According to GGA-PBEsol, tetragonal BaScAu [#129] has a c33 of 58.06 GPa, a c44 of 11.18 GPa, a VRH Poisson's ratio of 0.372, a polycrystalline longitudinal sound velocity of 2.823 km s⁻¹, a v_t (polycrystal) of 1.274 km s⁻¹ and a θ_D^el of 139.4 K.
At the r²SCAN level, rhombohedral RbNbCl6 [#148] shows a c44 of 7.94 GPa, a VRH Poisson's ratio of 0.263, a polycrystalline longitudinal sound velocity of 2.813 km s⁻¹, a v_t (polycrystal) of 1.595 km s⁻¹ and a θ_D^el of 174.5 K.
At the GGA-PBEsol level, trigonal BaGa2Ge2(11-20) [#164] (slab thickness = 10.8 Å) shows a DOS within ~0.2 eV of E_F of 0.121 states/eV per atom.
According to GGA-PBEsol, the (100) surface of Zr3Nb2N5 [C2/m] (9.2 Å film) has a DOS within ~0.2 eV of E_F of 0.533 states/eV per atom.
According to HSEsol, a (100) film of Ti2Pt2In (about 7 Å thick (on the ordered crystal's own axes), with Cu for the outermost Pt) has a calculated E_g of 0.00 eV.
According to HSE12s, a neutral strontium antisite on the calcium site (site 3 of 3) in monoclinic SrCa5Ag6 [#10] (24-site supercell) has a DOS within ~0.4 eV of E_F of 0.603 states/eV per atom.
According to r2SCAN+D3(BJ), an arsenic substitutional on selenium (site 1 of 3) in orthorhombic In4Se3S [#44] (sublattice concentration 1/12) has a calculated largest gap near E_F of 0.502 eV and a calculated energy separation between the highest filled and lowest empty states of 0.000 eV.
At the PET-MAD-S 1.6+D3(BJ) (machine-learned potential) level, cubic NaBaSrO6At [#216] shows a bulk modulus K of 89 GPa.
At the r2SCAN-L level, a copper substitutional on nickel in hexagonal Ni3C [#182] (sublattice concentration 1/18) shows a DOS within ~0.4 eV of E_F of 0.639 states/eV per atom.
According to GGA-PBEsol, hexagonal Ti3AsSe3(0001) [#176] (slab thickness = 3.5 Å) has a surface energy γ of 0.72 J/m^2.
According to rev-vdW-DF2, tetragonal Rb2TeCl2Br4(101) [#87] (slab thickness = 18.3 Å) has an E_vac − E_VBM of 6.29 eV.
At the r²SCAN level, monoclinic Zn2Sn2PBi3 [#5] shows a calculated E_g of 0.00 eV.
According to TASK, a neutral aluminum antisite on the zirconium site in trigonal Zr3IrRhNiAl3 [#143] (27-site supercell) has a DOS within ~0.4 eV of E_F of 0.466 states/eV per atom.
At the HSE level, tetragonal CrAl(001) [#129] (slab thickness = 11.6 Å) shows a calculated E_g of 0.00 eV.
According to HSEsol, the (110) surface of W5Mo4 [I4/mmm] (13.3 Å film) has a work function Φ of 4.77 eV.
According to HSE, the neutral tellurium vacancy (6-fold site) in a sheet of Bi2Sb2S3Te3 (20-site supercell) has an E_vac − E_VBM of 4.82 eV.
At the HSE12s level, a neutral Te vacancy in a sheet of ZrTe (36-atom cell) shows a maximum atom-resolved spin moment of 0.270 μB.
According to r2SCAN+rVV10, rhombohedral Li4SrBi2(11-20) [#166] (slab thickness = 11.9 Å) has a calculated smallest direct gap of 1.016 eV.
At the vdW-DF-C09 level, the (110) surface of LiCaCoH6 [F-43m] (9.4 Å film) shows an EA of 2.89 eV.
At the r²SCAN level, the (11-20) surface of Cr3N [P6322] (11.5 Å film) shows a work function Φ of 3.64 eV.
According to HSE, GaNbO4 [I41md] has a unit-cell parameter a of 6.558 Å, a c-axis length of 6.030 Å, a theoretical density of 5.804 g/cm3, a nearest-neighbor distance averaged over all atoms of 1.934 Å and a shortest nearest-neighbor distance of 1.905 Å.
According to r2SCAN+rVV10, a neutral Cu vacancy in Ag3Cu2 [R-3m] (35-atom cell, Ag-rich) has an E_form of 1.23 eV.
According to SCAN+rVV10, trigonal BaSrNiF6 [#156] (remark: doubtful: the cell and its end members may not have kept one structure) has a ΔE_mix vs. P-3m1 Ba2NiF6 and P-3m1 Sr2NiF6 of 14.65 meV/atom.
At the r2SCAN+D3(BJ)-ATM level, a neutral platinum antisite on the zirconium site in hexagonal Zr3Ti2Pt3 [#193] (32-site supercell) shows a DOS within ~0.4 eV of E_F of 0.900 states/eV per atom.